First-principles data

Compound & Space group & observed & Functional & Remark & Magnetic moment per atom [Bohr magnetons per atom] \\
\hline
NaNdTi2O6 & Pmn21 & - & HSE06+D3 & 4f moments left out & 0.00 \\
melilite-type Ba2CoSi2O7 & - & - & r2SCAN & - & 0.00 \\
Ca2Pt7GaP3 & I-4m2 & - & r2SCAN & - & 0.00 \\
strontium metasilicate & P-1 & - & HSE06 & - & 0.00 \\
HfTaSe & P4/nmm & - & r2SCAN & - & 0.00 \\
SrLaAuSi3 & Fmmm & - & r2SCAN & - & 0.00 \\
Y3Fe5Al19 & Cmcm & - & r2SCAN & - & 0.00 \\
Y7SbS5 & Cmcm & - & PBEsol & - & 0.00 \\
AgCdGaTe3 & Cm & - & HSE06 & - & 0.00 \\
ScMoB2 & Amm2 & - & r2SCAN & - & 0.00 \\
Sr2CaP4 & Fdd2 & - & r2SCAN & - & 0.00 \\
Pd4CuGaP & P4/mmm & - & r2SCAN & - & 0.00 \\
La2C2F & C2/m & - & r2SCAN & - & 0.00 \\
Cu2GeTeS2 & Imm2 & - & r2SCAN & - & 0.00 \\
Sc4Bi3Te & Cmmm & - & PBEsol & - & 0.00 \\
mullite-type Bi2Fe4O9 & - & - & r2SCAN & - & 0.00 \\
CaRuPF & P4/nmm & - & r2SCAN & - & 0.00 \\
hexagonal gadolinium chloride & - & saturation moment per atom = 1.75 μB & r2SCAN & the magnetic order is undecided & 1.75 \\
iron selenide & I4/mmm & - & r²SCAN+rVV10 & - & 0.00 \\
Mg8Cd8Te8Se7S & P1 & - & HSEsol & - & 0.00 \\
Li4Ba3Sn8 & C2/m & - & r²SCAN+rVV10 & - & 0.00 \\
Ag8Zn16B8O31Te & Cm & - & r²SCANh & - & 0.00 \\
Ba16HfZr3Ti12O48 & I4mm & - & HSE06 & - & 0.00 \\
Sc2V3O8 & C2/m & - & r2SCAN & - & 0.00 \\